Ca migration by the vacancy mechanism in OsAl [Pm-3m] (on Os's site, paired with a vacancy of Os) was studied in optB86b-vdW on r2SCAN geometries (remark: the same calculation in r2SCAN missed its lab check; an upper bound), where its activation energy of diffusion at a fixed vacancy concentration equals 2.41 eV.
Within optB86b-vdW on r2SCAN geometries, antimony diffusion by exchange with a vacancy in NbC [Fm-3m] (occupying the C lattice site, associated with a missing C atom) (remark: the same calculation in r2SCAN missed its lab check) is found to have an activation energy of diffusion at a fixed vacancy concentration of 3.18 eV.